Q: What does PBEsol give for RbBrI6 (R-3m)?
A: The min. optical phonon freq. at Γ (imag. as negative) is -35.67 cm-1, the onset energy of strong light absorption (abs. coeff. 10/μm) is 1.419 eV, the refractive index at 193 nm is 2.221 and the extinction coefficient κ (λ = 193 nm) is 0.977.

Task: estimate the PBEsol result for GaCoF6 (R-3).
Answer: min. optical phonon freq. at Γ (imag. as negative) 123.0 cm-1

Q: What does PET-OMat-S (machine-learned potential) give for Cr2Os (#227)?
A: The min. optical phonon freq. at Γ (imag. as negative) is 123.3 cm-1.

Q: What does PBEsol give for CsTlSe (#129)?
A: The min. optical phonon freq. at Γ (imag. as negative) is -26.29 cm-1.

Q: What does HSE06+D3(BJ) give for C6F4S4 (#14)?
A: The min. optical phonon freq. at Γ (imag. as negative) is 34.02 cm-1.

Task: estimate the MACE-MPA-0 (machine-learned potential) result for Sc2Nb2O7 (Fd-3m).
Answer: min. optical phonon freq. at Γ (imag. as negative) -307.2 cm-1

Q: What does SevenNet-0+D3(BJ) (machine-learned potential) give for C5H8N4O4 (#9)?
A: The min. optical phonon freq. at Γ (imag. as negative) is 65.92 cm-1.

Q: What does PBEsol give for Ti3Co4 (#139)?
A: The min. optical phonon freq. at Γ (imag. as negative) is 102.7 cm-1.

Q: What does PBEsol+D3(BJ) give for CS14 (#166)?
A: The min. optical phonon freq. at Γ (imag. as negative) is 43.26 cm-1.

Q: What does r2SCAN give for HfZr (P-6m2) (+1% biaxial strain in the (0001) plane)?
A: The min. optical phonon freq. at Γ (imag. as negative) is 95.14 cm-1.

Task: estimate the MACE-MPA-0 (machine-learned potential) result for ordered Ba2GeN2BrI0.5Cl0.5 (#1).
Answer: min. optical phonon freq. at Γ (imag. as negative) 32.50 cm-1

Q: What does PBEsol give for BaAl4 (#139) ((001) biaxial strain, ε = +0.75%)?
A: The min. optical phonon freq. at Γ (imag. as negative) is 73.91 cm-1.

Task: estimate the r²SCAN+D3(BJ) result for C7H12Cl6N6O6 (#5) (under 1 GPa pressure).
Answer: min. optical phonon freq. at Γ (imag. as negative) 50.27 cm-1

Q: What does SevenNet-0 (machine-learned potential) give for ordered Sn0.4Si0.2Ge0.4 (#160)?
A: The min. optical phonon freq. at Γ (imag. as negative) is 21.05 cm-1.

Task: estimate the PET-OMat-S (machine-learned potential) result for Co2Pd2Pt3 (#44).
Answer: min. optical phonon freq. at Γ (imag. as negative) 47.52 cm-1

Task: estimate the SevenNet-0 (machine-learned potential) result for TaSi3C4 (#38).
Answer: min. optical phonon freq. at Γ (imag. as negative) 130.7 cm-1